GeS$_{2}$ in non-crystalline form, reaction Ge-S + H2O → Ge-OH + H-S of one molecule with one Ge-S bond, reactant geometry with the molecule by one typical bond, r(Ge–S) = 2.26 Å, θ(Ge–S–Ge) = 82°, CN(attacked Ge) = 4 S, CN(leaving S) = 2 Ge
functional: r²SCAN+rVV10
remark: a learned potential made the glass
QTAIM charge of the attacked Ge center: 1.40 e
q$_{Bader}$(leaving S): -0.70 e
partial charge (Bader) on the molecule's O: -1.28 e
AIM charge on the hydrogen atom being transferred: 0.62 e

GeO$_{2}$ in non-crystalline form, reaction Ge-O + H2O → Ge-OH + H-O of one molecule with one Ge-O bond, reactant geometry with the molecule by one typical bond, r(Ge–O) = 1.75 Å, θ(Ge–O–Ge) = 122°, CN(attacked Ge) = 4 O, CN(leaving O) = 2 Ge
functional: r²SCAN+rVV10
remark: a learned potential made the glass; other bonds change too
QTAIM charge of the attacked Ge center: 2.48 e
q$_{Bader}$(leaving O): -1.25 e
partial charge (Bader) on the molecule's O: -1.27 e
AIM charge on the hydrogen atom being transferred: 0.66 e